With mBEEF, we obtain for a (100)-oriented monoclinic GaSr2SbP surface (P21/m, monoclinic) (7.0 Å thin film) a density of states N(E) averaged over approximately EF ± 0.2 eV of 0.286 states/eV per atom.
With HSE06 hybrid DFT, we obtain for the (100) surface of Ba2Sc2Sb2P (I4/mmm) (7.4 Å film) a density of states N(E) averaged over approximately EF ± 0.2 eV of 0.403 states/eV per atom.
With r2SCAN meta-GGA, we obtain for cubic Mn2WSi (Fm-3m, cubic) (remark: doubtful) a density of states N(E) averaged over approximately EF ± 0.2 eV of 0.341 states/eV per atom.
With r2SCAN meta-GGA, we obtain for Pd3AuZn (C2/c) a density of states N(E) averaged over approximately EF ± 0.2 eV of 0.424 states/eV per atom.